With DFT (LDA), we obtain for orthorhombic ZrMoSiGe in Pmmm (at 6 GPa) a calculated band gap of 0.0 eV.

With HSE06@PBE, we obtain for tetragonal KLaZr2O6 in I-42m (+1.6% biaxial strain in the (001) plane) a calculated band gap of 5.4 eV.

Calculations on tetragonal SrC2 in I4/mmm with GW (G0W0 from PBE) yield a calculated band gap of 3.6 eV.

Calculations on ZrTaTi2Si4 in Cmmm with DFT-PBEsol yield a calculated band gap of 0.0 eV.

Calculations on Cu2TlInSe4 in I-4 (+2.4% uniaxial strain along [001]) with mBJ yield a calculated band gap of 0.0 eV.

With DFT-r2SCAN, we obtain for BaTi2SnO6 in P4/mmm a calculated band gap of 1.7 eV.

Calculations on tetragonal hafnium titanate in I-4m2 (+2% uniaxial strain along [001]) with GW (G0W0 from PBE) yield a calculated band gap of 4.1 eV. In experiments on HfTiO4 (orthorhombic, Pbcn), the optical gap is 3.42 eV (film, annealed, indirect allowed transition, XPS Hf:Ti 0.38:0.62, optical absorption).

With HSE06@PBE, we obtain for beta-cristobalite silicon dioxide in I-42d (-0.5% biaxial strain in the (001) plane) a calculated band gap of 7.6 eV. When unstrained SiO2 (phase not stated) is measured, the band gap is 9.0 eV (indirect).

With DFT (LDA), we obtain for trigonal KLiNb2Se4 in P-3m1 (+3% uniaxial strain along [11-20]) a calculated band gap of 0.6 eV.

Calculations on galena (lead sulphide) (+1.5% biaxial strain in the (001) plane) with GW (G0W0 from PBE) yield a calculated band gap of 0.9 eV. When unstrained PbS (cubic, Fm-3m) is measured, the band gap is 0.41 eV (298 K).

Calculations on monoclinic Sc3InGa2N6 in Cm (-0.75% biaxial strain in the (001) plane) with DFT-PBEsol yield a calculated band gap of 1.3 eV.

With DFT-PBEsol, we obtain for monoclinic Au3Cd2 in C2/m (-1% uniaxial strain along [010]) a calculated band gap of 0.0 eV.

Calculations on trigonal Cd3Se2Te in P3m1 (+1% biaxial strain in the (0001) plane) with DFT-PBEsol (remark: doubtful: the gap is so narrow that the bands may be crossed or inverted) yield a calculated band gap of 0.1 eV.

With PBEsol0, we obtain for tetragonal Pb2HfTiO6 in P4mm a calculated band gap of 4.4 eV.

With GW (G0W0 from PBEsol), we obtain for rhombohedral KO3Br in R3m (+2.4% uniaxial strain along [1-100]) a calculated band gap of 6.6 eV.

With rSCAN, we obtain for Mn4Ga3Al in Pmmm (on the lattice of Ti4Ga3Al) a calculated band gap of 0.0 eV.

Calculations on monoclinic InGa3As3Sb in Cm (+4.5% uniaxial strain along [001], other dimensions held) with DFT (LDA) yield a calculated band gap of 0.0 eV.

With GLLB-SC, we obtain for monoclinic Cd6ZnS7 in Cm (+3.38% shear strain between [100] and [010]) a calculated band gap of 2.4 eV.

With DFT-r2SCAN, we obtain for B1 muriate of potash a calculated band gap of 5.9 eV. In the lab, it shows a band gap of 8.5 eV (NaCl type).

With DFT-PBEsol, we obtain for monoclinic La2MnSnO6 in C2/m (+1% uniaxial strain along [100]) a calculated band gap of 0.5 eV.

With HSEsol, we obtain for BiSbSe3 in R3m a calculated band gap of 0.3 eV.

With DFT-r2SCAN, we obtain for ReGa3 in P42/mnm a calculated band gap of 0.0 eV.

Calculations on tetragonal Mo5Ge3 in I4/mcm (-1.6% biaxial strain in the (001) plane) with DFT-r2SCAN yield a calculated band gap of 0.0 eV. In experiments on unstrained Mo5Ge3 (I4/mcm), the band gap is 0 eV (metallic, no gap).

Calculations on Y2GeSiO7 in Cm (+1.5% uniaxial strain along [001]) with vdW-DF-cx yield a calculated band gap of 4.4 eV.